TiSi2 (010) [Cmcm] on top of ZrO2 (100) [Pca2_1] by r2SCAN+rVV10 with HSE06 band edges (remark: this method failed a lab check: a barrier's change between two metals on one substrate) => electron barrier 0.87 eV, hole barrier 4.63 eV
Cu(111) on CaCO3(10−14) (calcite structure) by r2SCAN+rVV10 with HSE06 band edges => electron barrier 3.67 eV
MgWO4 (−111) covered by Ru (0001) by r2SCAN+rVV10 with HSE06 band edges => electron barrier 0.99 eV
P6/mmm ScB2(10-11) on Fm-3m CaS(100) by r2SCAN+rVV10 with HSE06 band edges (remark: this method failed a lab check: a barrier's change between two metals on one substrate) => electron barrier 0.27 eV, hole barrier 3.13 eV
Cu6Sn5 (100) [C2/c] on top of Ge (110) [Fd-3m] by r2SCAN+rVV10 with HSE06 band edges (remark: this method failed a lab check: a barrier's change between two metals on one substrate) => electron barrier 0.65 eV, hole barrier 0.02 eV
Nb3Sb–AlN (0001) interface by r2SCAN with HSE06 band edges (remark: this method failed its lab check) => electron barrier 2.42 eV, hole barrier 3.19 eV
Sc2Pt–Si (111) interface by r2SCAN with HSE06 band edges (remark: this method failed its lab check) => electron barrier 0.25 eV, hole barrier 0.87 eV
a-Ta0.8Zr0.2O2.4 on 4H-SiC by r2SCAN with hybrid band edges (remark: a learned potential made the glass; this method failed a lab check: barrier for electrons) => electron barrier 0.389 eV
RuAl (110) [Pm-3m] on top of ZnAl2S4 (110) [Fd-3m] by r2SCAN+rVV10 with HSE06 band edges (remark: this method failed a lab check: a barrier's change between two metals on one substrate) => electron barrier 0.88 eV, hole barrier 2.53 eV
ScSi on Cd2SeTe(001) by r2SCAN with HSE06 band edges (remark: this method failed a lab check: a barrier's change between two contacts on one III–V crystal; this method failed a lab check: a barrier's change between two nitrides or other such compounds on Si or Ge) => electron barrier -0.20 eV, hole barrier 1.30 eV
CrSi on Si(111), with segregated Mg by r2SCAN with HSE06 band edges (remark: this method failed its lab check) => electron barrier 0.45 eV, hole barrier 0.67 eV
Ni3Sn4 (001) [C2/m] on top of Ga2AsP (001) [P-4m2] [zincblende (100)] by r2SCAN+rVV10 with HSE06 band edges (remark: this method failed a lab check: a barrier's change between two metals on one substrate) => electron barrier 1.27 eV, hole barrier 0.49 eV
Fd-3m ZrMo2(111) on P-3m1 HfS2(0001) by r2SCAN+rVV10 with HSE06 band edges (remark: this method failed a lab check: a barrier's change between two metals on one substrate) => electron barrier 0.27 eV, hole barrier 1.57 eV
ScAu–α-Ga2O3 (0001) interface by r2SCAN with HSE06 band edges (remark: this method failed its lab check) => electron barrier 0.16 eV, hole barrier 4.46 eV
Ti3Ir–AlP (001) interface by r2SCAN with HSE06 band edges (remark: this method failed its lab check) => electron barrier 0.24 eV, hole barrier 2.02 eV
MnSb (10-10) [P6_3/mmc] on top of Li2AgSb (110) [F-43m] by r2SCAN+rVV10 with HSE06 band edges (remark: this method failed a lab check: a barrier's change between two metals on one substrate) => electron barrier 1.01 eV, hole barrier -0.35 eV